When AsSF in P2_1/m, #11 is calculated with r2SCAN+rVV10 with HSE06 band edges, the p-type doping limit above the VBM is 0.28 eV and the EC − EF at the n-type dopability limit is 1.09 eV.
When BaSi6ON8 in Imm2, #44 is calculated with r2SCAN with HSE06 band edges, the p-type doping limit above the VBM is 1.93 eV and the EC − EF at the n-type dopability limit is 1.48 eV.
We ran r2SCAN with HSE06 band edges on CaMg3SiN4 in I4_1/a, #88 and found that its p-type doping limit above the VBM is 0.98 eV and its EC − EF at the n-type dopability limit is 0.14 eV.
When monoclinic Ba2BiSbO6 is calculated with r2SCAN with HSE06 band edges, the p-type doping limit above the VBM is 0.18 eV and the EC − EF at the n-type dopability limit is 0.87 eV.
When Cd2Sn2AsP3 in C2, #5 is calculated with r2SCAN+rVV10 with HSE06 band edges, the p-type doping limit above the VBM is 0.09 eV and the EC − EF at the n-type dopability limit is -0.38 eV.
When indium gallium oxide (InGaO3) in R-3, #148 is calculated with r2SCAN with HSE06 band edges, the p-type doping limit above the VBM is 1.38 eV and the EC − EF at the n-type dopability limit is -1.16 eV.
We ran r2SCAN+rVV10 with HSE06 band edges on strontium magnesium antimonide (SrMg2Sb2) in P-3m1, #164 and found that its p-type doping limit above the VBM is -0.28 eV and its EC − EF at the n-type dopability limit is -0.35 eV.
When barium bismuth indium selenide (Ba2BiInSe5) in Cmc2_1, #36 is calculated with r2SCAN+rVV10 with HSE06 band edges, the p-type doping limit above the VBM is -0.22 eV and the EC − EF at the n-type dopability limit is -0.10 eV.
We ran r2SCAN with HSE06 band edges on ordered chalcopyrite zinc tin diphosphide and found that its p-type doping limit above the VBM is 0.00 eV and its EC − EF at the n-type dopability limit is 0.18 eV.
When CuNb13O33 in C2/m is calculated with r2SCAN with HSE06 band edges (remark: By its imaginary polar vibration the perfect crystal would distort at 0 K, and these numbers are for the undistorted form), the p-type doping limit above the VBM is 1.21 eV.
We ran r2SCAN with HSE06 band edges on pseudocubic Si3P4 in P-43m, #215 and found that its p-type doping limit above the VBM is 0.15 eV and its EC − EF at the n-type dopability limit is -1.60 eV.
When strontium lanthanum gallate in I4mm, #107 is calculated with r2SCAN with HSE06 band edges, the p-type doping limit above the VBM is 1.73 eV and the EC − EF at the n-type dopability limit is 1.46 eV.